DFT results

Sr3Ru2O7 [I4/mmm], neutral O vacancy, site 8g at 0 0.5 0.1, O-rich / r²SCAN / formation energy 3.5 eV
La8PTe4S3 [R-3m, No. 166], neutral missing Te atom (VTe), Wyckoff position 3b (0, 0, 0.5), in the Te-rich limit / r²SCAN+rVV10 / formation energy 4.4 eV
B2 ScRh [Pm-3m], neutral Rh vacancy, Rh-rich / r²SCAN / formation energy 2.6 eV
diaspore (AlO(OH)) [Pnma], neutral H vacancy, H-rich / r²SCAN / formation energy 3.1 eV
beta-bismuth tantalate, neutral missing Ta atom (VTa), Wyckoff position 2i (0.26, 0.68, 0.31), Ta-rich limit / r²SCAN / formation energy 14.4 eV
Zn2AlO2N [Cmc2_1, No. 36], neutral missing N atom (VN), N-rich / r²SCAN / formation energy 3.6 eV
TiFeRuGe [F-43m, No. 216], neutral missing Ge atom (VGe), Ge-rich / r²SCAN (remark: ends as Ru on Ge's site beside a vacancy of Ru) / formation energy 3.2 eV
La3Mn2Sb3O14 [R-3m, No. 166], neutral missing Sb atom (VSb), Sb-rich / r²SCAN+U / formation energy 6.9 eV
Sc2Ni2Si3 [Cmcm, No. 63], neutral missing Ni atom (VNi), Ni-rich / r²SCAN / formation energy 2.0 eV
chalcopyrite GaAlN2, neutral missing Al atom (VAl), Al-rich / r²SCAN / formation energy 9.4 eV
BaAgSF [P4/nmm, No. 129], neutral missing Ag atom (VAg), Ag-rich / r²SCAN / formation energy 0.9 eV
perovskite YVO3 [Pnma, No. 62], neutral missing O atom (Va_O), 8d site (0.19, 0.56, 0.69), O-rich conditions / r²SCAN+U / formation energy 6.4 eV
La2ScTaO7 [Imma, No. 74], neutral missing Sc atom (VSc), Sc-rich / r²SCAN / formation energy 13.3 eV
chalcopyrite ZnGeP2 [I-42d], neutral P vacancy, P-rich / r²SCAN / formation energy 2.4 eV
Ni3PtSi4 [P2_1/m, No. 11], neutral missing Si atom (VSi), Wyckoff position 2e at (0.68, 0.25, 0.7), Si-rich limit / r²SCAN / formation energy 1.2 eV
hafnium pentatelluride [Cmcm, No. 63], neutral missing Hf atom (VHf), Hf-rich / r²SCAN+rVV10 / formation energy 4.6 eV
ErZn11Al [C2/m, No. 12], neutral missing Zn atom (VZn), Wyckoff 2d, x = 0, y = 0.5, z = 0.5, zinc-rich growth conditions / r²SCAN / formation energy 0.5 eV
AgCd2GaTe4 [I-42m, No. 121], neutral missing Ga atom (VGa), Ga-rich / r²SCAN+rVV10 / formation energy 3.0 eV
CsBC3ClF9 [P2_13, No. 198], neutral missing Cl atom (VCl), Cl-rich / r²SCAN / formation energy 3.6 eV
SrIn2 [P6_3/mmc, No. 194], neutral missing Sr atom (VSr), Sr-rich / r²SCAN / formation energy 2.1 eV
CaIrO4 [P21], neutral Ca vacancy, Ca-rich / r²SCAN / formation energy 8.4 eV
Zr5Ti7O24 [Pc], neutral Zr vacancy, site 2a at 0 0.08 0, Zr-rich / r²SCAN / formation energy 15.0 eV
tetradymite-type Bi2Te2Se [R-3m, No. 166], neutral missing Te atom (VTe), Te-rich / r²SCAN+rVV10 / formation energy 1.8 eV
La6HfO12 [R-3], neutral La vacancy, La-rich / r²SCAN / formation energy 10.6 eV